Computed values

r2SCAN on r2SCAN+rVV10 geometries gives a free-standing (010) film of 6 cation layers cut from monoclinic (P21/c) Hf0.5Zr0.5O2 (Hf and Zr in alternate planes, with 1 × (O replaced by 2 F) on each face per 27 Å² cell) (remark: not checked against measurements) an E_surf (mean of both faces, relative to the crystal and free HF and H2O at 0 K) of 0.18 J/m^2, an E − E_ref (ref.: bulk monoclinic P21/c with isolated HF and H2O at 0 K) of 50.2 meV per cation, an E(products) − E(reactants) per O replaced by 2 F when the clean slab reacts with HF and liberates H2O of -2.127 eV and a size of the vacuum-level shift from one face to the other of 0.27 eV.

r2SCAN+rVV10 predicts that a free-standing (111) film of 5 cation layers cut from monoclinic (P21/c) ZrO2 (with 4 H2O taken up on each face per 49 Å² cell) (remark: this method missed its lab check) has an E_surf (mean of both faces, relative to the crystal and free H2O at 0 K) of -0.16 J/m^2 and an integral adsorption energy per H2O, starting from the uncovered film (negative for exothermic uptake) of -1.332 eV.

PBEsol on r2SCAN+rVV10 geometries predicts that an isolated slab with 5 metal-atom layers built from bulk P42/nmc HfO2 in the (101) orientation (indexed on a 3.6 × 3.6 × 5.2 Å cell, with 1 HF taken up on each face per 45 Å² cell) (remark: not checked against measurements) has an E_surf (mean of both faces, relative to the crystal and free HF at 0 K) of 0.43 J/m^2, an E_form from bulk monoclinic P21/c and free molecular HF at 0 K of 254.8 meV per cation, a relative energy of the parent bulk polymorph, referenced to bulk monoclinic P21/c of 134.8 meV per cation and an integral adsorption energy per HF, starting from the uncovered film (negative for exothermic uptake) of -2.265 eV.

RPBE//rev-vdW-DF2 predicts that a Mo3Si(1 1 1) slab (Pm-3n) (outer planes as cut: Si/Mo3/Si/Mo3 at depths of 0.0/0.7/1.4/2.1 Å) (remark: not checked against measurements) has an E_surf (at mid-range chemical potentials) of 2.51 J/m^2.

PBEsol on r2SCAN+rVV10 geometries predicts that a free-standing (112) film of 3 cation layers cut from anatase (I41/amd) TiO2 (bare) (remark: not checked against measurements) has an E_surf (mean of both faces) of 0.84 J/m^2 and a size of the vacuum-level shift from one face to the other of 0.00 eV.

rev-vdW-DF2 gives a TiSi(0 1 1) slab (Pnma) (outer planes as cut: Si2/Ti2/Ti2/Si2 at depths of 0.0/0.8/1.5/2.3 Å, axes: 6.5 × 3.6 × 5.0 Å) (remark: not checked against measurements) an E_surf of 2.32 J/m^2.

rev-vdW-DF2 predicts that a Rh2Si(1 0 1) slab (Pnma) (outer planes as cut: Si/Rh/Rh/Si at depths of 0.0/0.4/1.2/1.5 Å, axes: 5.5 × 3.9 × 7.4 Å) (remark: not checked against measurements) has an E_surf (at mid-range chemical potentials) of 2.37 J/m^2, an E_surf (Si-poor limit) of 2.48 J/m^2 and an E_surf (Si-rich limit) of 2.27 J/m^2.

PBEsol on r2SCAN+rVV10 geometries gives a freestanding (001)-oriented film of θ-phase Al2O3 (C2/m, 3 cation layers thick) (indexed on a 11.8 × 2.9 × 5.6 Å cell, bare) (remark: not checked against measurements) an E_surf (mean of both faces) of 1.94 J/m^2, an energy relative to the bulk α (corundum, R-3c) phase of 785.3 meV per cation, an energy of the crystal that it was cut from relative to the bulk α (corundum, R-3c) phase of 94.7 meV per cation and a size of the vacuum-level shift from one face to the other of 0.59 eV.